Simulation summary

Crystal & Space group & Functional & Result \\
\hline
Ga3PtPdRhSc3 & P-6 & r2SCAN meta-GGA & palladium electric field gradient (Vzz) 16.1 ×10²¹ V/m²; EFG asymmetry (Pd) 0.00; unsigned quadrupole coupling constant (QCC) of Pd 257 MHz; highest Pd NQR frequency 77.2 MHz; gallium electric field gradient (Vzz) 4.73 ×10²¹ V/m²; EFG asymmetry (Ga) 0.15 \\
ZnRb4H6 & Cm & r2SCAN meta-GGA & zinc electric field gradient (Vzz) -1.95 ×10²¹ V/m²; EFG asymmetry (Zn) 0.32; unsigned quadrupole coupling constant (QCC) of Zn 5.76 MHz; highest Zn NQR frequency 1.69 MHz \\